Computed values

We ran r2SCAN on HSE06 geometries on a complex of a Sc-for-Hf substitution and a Zr-for-Hf substitution (Sc_Hf–Zr_Hf) in o-HfO₂ (#29) (charge 0, spin 1/2, about C1 symmetry, nucleus: Sc with 7 O at 2.11 to 2.30 Å, part of the defect, 2.16 Å from the atom with the most spin) (remark: the electron may be partly the host's own) and found that its atomic spin population (Voronoi partitioning) is -0.012 electrons.